Computed values

Q: What does DFT-PBEsol give for F diffusion along the Σ3 (110) twist grain boundary in bcc Mo (remark: the same calculation in r2SCAN missed its lab check)?
A: The segregation energy from its most stable site in bulk Mo (negative if bound) is -0.69 eV.

Q: What does r2SCAN+rVV10 give for O diffusion along the coincidence interface of Mo(110) with two sheets of graphene (matched at 16:22 surface cells, rotated by 6.2°, graphene strained by -0.1% and -2.6%) (remark: the same calculation in r2SCAN missed its lab check; an idealized interface)?
A: The segregation energy from its most stable site in bulk Mo (negative if bound) is -3.12 eV.